lanthanum iron selenide (LaFeSe3) [Pnma, No. 62], AFM, alternating (001) planes by r²SCAN → average DOS within approximately ±0.4 eV of the Fermi level 0.370 states/eV per atom, largest atomic spin magnetic moment 3.596 μB, relative energy vs. the run started from ferromagnetic order -130.3 meV per Fe atom
Ti-Mo-Sn compound Ti2MoSn [P42/mmc, No. 131] by r2SCAN+rVV10 → average DOS within approximately ±0.4 eV of the Fermi level 1.208 states/eV per atom
CoPd2Ni9 [I4/mmm], I4/mmm order with 67% unlike pairs by r²SCAN → average DOS within approximately ±0.4 eV of the Fermi level 0.999 states/eV per atom, degree of spin polarisation around EF -71.30 %, largest atomic spin magnetic moment 1.967 μB, energy relative to the P4/mmm ordering 8.917 meV per atom
Mo3NbSe7Te [P3m1, No. 156] by LDA → average DOS within approximately ±0.4 eV of the Fermi level 0.286 states/eV per atom
gold zinc fluoride (Au2Zn2F7) [C2/m, No. 12] by r²SCAN (remark: doubtful: the average over energy may be far from the value at the Fermi level itself, and can even change the other way) → average DOS within approximately ±0.4 eV of the Fermi level 0.253 states/eV per atom
Ag3TeSe4 [Pm-3m, No. 221], C2/m site ordering, fraction of unlike pairs = 50% by mBEEF → average DOS within approximately ±0.4 eV of the Fermi level 0.453 states/eV per atom
Cu-Ir-In compound Cu3IrIn8 [Pm-3m, No. 221], at 3 GPa by HISS (remark: doubtful) → average DOS within approximately ±0.4 eV of the Fermi level 0.342 states/eV per atom
SnSeO [P3m1, No. 156] by r2SCAN+D3(BJ) → average DOS within approximately ±0.4 eV of the Fermi level 0.161 states/eV per atom
Cu2Sn2Te3 [P21/c], at 4 GPa by r²SCAN → average DOS within approximately ±0.4 eV of the Fermi level 0.242 states/eV per atom
Ta2CoIrGe2 [Pmc21], +2.4% biaxial strain in the (100) plane, other dimensions held by PBEsol (remark: doubtful: the average over energy may be far from the value at the Fermi level itself, and can even change the other way) → average DOS within approximately ±0.4 eV of the Fermi level 0.474 states/eV per atom
Ga2Al4N3As3 [Cm] by LAK → average DOS within approximately ±0.4 eV of the Fermi level 0.055 states/eV per atom
Nb-Mn compound Nb15Mn [Cmmm, No. 65] by r²SCAN → average DOS within approximately ±0.4 eV of the Fermi level 1.217 states/eV per atom
Pd-Fe compound Pd3Fe7 [C2/m, No. 12], in the ferromagnetic phase by MVS → average DOS within approximately ±0.4 eV of the Fermi level 0.801 states/eV per atom, degree of spin polarisation around EF -70.14 %, largest atomic spin magnetic moment 3.146 μB
Au-Ag-Sn compound AuAgSn4 [P4/mmm, No. 123] by PBEsol → average DOS within approximately ±0.4 eV of the Fermi level 0.468 states/eV per atom
Ta-Ru-Ni-Al compound Ta4Ru2NiAl9 [P4mm, No. 99], (001)-plane biaxial strain: -4.5%, cell clamped out of plane by r²SCAN → average DOS within approximately ±0.4 eV of the Fermi level 0.577 states/eV per atom, strain energy 79.84 meV per atom, mean in-plane stress σ∥ (positive = tensile) -21.09 GPa
Fe-Pt-Ni compound Fe3PtNi2 [Pmma, No. 51] by PBEsol → average DOS within approximately ±0.4 eV of the Fermi level 0.809 states/eV per atom, degree of spin polarisation around EF -29.55 %, largest atomic spin magnetic moment 2.756 μB
Pt-Co-Cu-Al compound Pt4CoCuAl6 [I4/mmm, No. 139] by TASK → average DOS within approximately ±0.4 eV of the Fermi level 0.305 states/eV per atom
r-Al2Ti, (001)-plane biaxial strain: +3% by TPSS → average DOS within approximately ±0.4 eV of the Fermi level 0.473 states/eV per atom
Ni-Pt-Zn compound NiPtZn10 [Imm2, No. 44] by PBEsol → average DOS within approximately ±0.4 eV of the Fermi level 0.281 states/eV per atom
tantalum niobium platinum silicide (TaNb3Pt4Si4) [Pm, No. 6] by LDA → average DOS within approximately ±0.4 eV of the Fermi level 0.564 states/eV per atom
calcium cadmium copper oxide (CaCdCu4O6) [Pmm2, No. 25], (001)-plane biaxial strain: +1% by r²SCAN → average DOS within approximately ±0.4 eV of the Fermi level 0.290 states/eV per atom, strain energy 1.281 meV per atom, mean in-plane stress σ∥ (positive = tensile) 1.796 GPa
Zr8C4N [P-4m2, No. 115] by SCAN → average DOS within approximately ±0.4 eV of the Fermi level 0.447 states/eV per atom
Ba2Ru2O7 [Fd-3m] by r2SCAN-L → average DOS within approximately ±0.4 eV of the Fermi level 0.889 states/eV per atom
hafnium cobalt germanide (HfCoGe) [Pnma, No. 62] by vdW-DF → average DOS within approximately ±0.4 eV of the Fermi level 0.694 states/eV per atom
Ga6InN4As3 [R3m, No. 160] by optB86b-vdW → average DOS within approximately ±0.4 eV of the Fermi level 0.109 states/eV per atom
TiNbAl6 [Cmme], at 8 GPa by optPBE-vdW → average DOS within approximately ±0.4 eV of the Fermi level 0.306 states/eV per atom
Mn-Fe-Co-Ni compound Mn2Fe4CoNi5 [Pmm2, No. 25], +1% strain applied along the [010] axis by r²SCAN → average DOS within approximately ±0.4 eV of the Fermi level 0.704 states/eV per atom, degree of spin polarisation around EF -43.77 %, largest atomic spin magnetic moment 3.427 μB
Ir-Rh-Al-Ga compound Ir2Rh4Al3Ga3 [Pmmm, No. 47], +1.6% strain applied along the [100] axis by r²SCAN (remark: doubtful: the average over energy may be far from the value at the Fermi level itself, and can even change the other way) → average DOS within approximately ±0.4 eV of the Fermi level 0.326 states/eV per atom
Zr-Re-Pd compound ZrRe2Pd9 [P4/mmm, No. 123] by r²SCAN → average DOS within approximately ±0.4 eV of the Fermi level 0.437 states/eV per atom, degree of spin polarisation around EF 61.20 %, largest atomic spin magnetic moment 2.140 μB
titanium tantalum carbide (Ti3TaC3) [Cmcm, No. 63] by revTPSS → average DOS within approximately ±0.4 eV of the Fermi level 0.361 states/eV per atom
Fe4SiGe3 [Cm, No. 8], AFM, alternating (010) planes by PBEsol → average DOS within approximately ±0.4 eV of the Fermi level 0.956 states/eV per atom, largest atomic spin magnetic moment 1.289 μB, relative energy vs. the run started from ferromagnetic order 35.50 meV per Fe atom
Ir3Ru2NiBa3As6 [F222, No. 22], (100)-plane biaxial strain: -1.2% by r²SCAN → average DOS within approximately ±0.4 eV of the Fermi level 0.531 states/eV per atom, strain energy 3.109 meV per atom, mean in-plane stress σ∥ (positive = tensile) -2.064 GPa